Computed values

According to r2SCAN, a random alloy of Pd2Ge0.762As0.238 (P-62m) has a heat of mixing of -11.6 meV atom⁻¹, an interaction parameter of mixing Ω_mix of -0.192 eV per shared site, a density ρ of 10.47 g cm⁻³ and a V/V_Vegard − 1 of -0.4 %. At the r2SCAN+U level, a random alloy of LaNi0.5Fe0.5O3 (R-3c) (remark: The cell didn't keep the structure that is given, since the atoms of one kind of site moved 0.15 Å together, so its values are those of a distorted form; One of its two starts of the spins gave no result, and may have been far lower, so its energies are only upper limits) shows a heat of mixing of 11.3 meV atom⁻¹, an interaction parameter of mixing Ω_mix of 0.226 eV per shared site, a total spin moment per atom of 0.60 μ_B/atom, a density ρ of 6.88 g cm⁻³ and a V/V_Vegard − 1 of 0.2 %. At the r2SCAN level, a disordered solid solution of Mg₀.₂₅Cd₀.₇₅SiAs₂ (#122) shows a heat of mixing of -0.5 meV atom⁻¹, an interaction parameter of mixing Ω_mix of -0.012 eV per shared site, a density ρ of 4.68 g cm⁻³ and a V/V_Vegard − 1 of 0.0 %. According to r2SCAN, a random alloy of YMo0.25Mn0.75B4 (Pbam) has a heat of mixing of 17.8 meV atom⁻¹, an interaction parameter of mixing Ω_mix of 0.569 eV per shared site, a density ρ of 5.49 g cm⁻³ and a V/V_Vegard − 1 of 0.2 %.